DFT results

Crystal	Case	Theory	Remark	Solute energy at the most stable free-surface site on either side of the fracture, relative to substitutional solution in bulk Ir (negative = segregates) [eV]
Sn solute at the Σ5(310)[001] STGB in fcc Ir	one solute atom per 0.94 nm²	DFT-r2SCAN	not checked against measurements	-3.09